Calculated properties

Q: What does r2SCAN+U give for orthorhombic Ca$_{2}$CuMnO$_{5}$ in Pmmm, #47?
A: The mean atomic volume is 11.4 A^3/atom.

Task: estimate the r2SCAN+rVV10 result for tetragonal SbO$_{2}$F in I4/m, #87.
Answer: mean atomic volume 14.1 A^3/atom